Calculated properties

hydroxylated monoclinic HfO2 (-111) facet with 2.3 terminal OH and 2.3 μ-OH groups per nm², C atom (in C10H24MoN3; bonded to N and 3 C; C-N 1.49 Å, C-C 1.53 to 1.54 Å) of the adsorbed product of the step O-H* + Mo(NtBu)2(NMe2)2 → O-Mo(NtBu)2(NMe2)* + HNMe2, coverage 0.76 per nm²; PBEsol ΔSCF on r2SCAN+rVV10 geometries (remark: its lab check passed, but had no case like this; the product may have lower forms); C 1s core-electron binding energy (CEBE) from the adsorbate-free substrate's vacuum level on a scale anchored to one measured line 290.73 eV
regular Ge–Ge bond near the Ge(001)/GeO2 interface, 1.1 Å into the Ge from interface 1, total charge 0, reaction: Ge-Ge + H2 → Ge-H + H-Ge; r²SCAN (remark: one path at one site in one model; not checked against measurements); Ea,rev 1.50 eV